Simulation summary

crystal	space group	method	bandwidth of hyperbolic dispersion [eV]	mean ε2 over 800–2500 nm (interband only, no Drude term)
Ti4SbAsN2	P-6m2	r2SCAN	0.00	39
SnIr4Sr2Ge3	#115	r2SCAN	0.00	37
Ga7NiBa2	#115	r2SCAN	0.00	33
Al11La	#141	r2SCAN	0.00	115
Pt7Sr3B2	#166	r2SCAN	0.00	42
Zn5ScLa4	#123	r2SCAN	0.00	40
Pd3RhBa2Sb4	#115	r2SCAN	0.00	28
Rh3TiLa2Ge4	#115	r2SCAN	0.00	33
PdY2Te	#166	r²SCAN+rVV10	0.00	23
Ni4Ca2GeSi	#164	r2SCAN	0.70	9.3
Ga2CuNi4La	#166	r2SCAN	0.00	44
Zn2AuZr3	#123	r2SCAN	0.00	36